First-principles data

r²SCAN gives Y2OsPt3Si4 (P-4m2) (+1.2% biaxial strain in the (001) plane) an average volume per atom of 17.1 Å³/atom.

HSE06 predicts that ScCu2Co (P4/mmm) (on the lattice of ScIr2Co) has a computed band-gap energy of 0.00 eV.